First-principles data

Q: What does r²SCAN give for WCrFeAl [F-43m]?
A: The Cr–Al nearest-neighbor distance is 2.57 Å, the W–Cr nearest-neighbor distance is 2.57 Å and the W–Fe nearest-neighbor distance is 2.57 Å.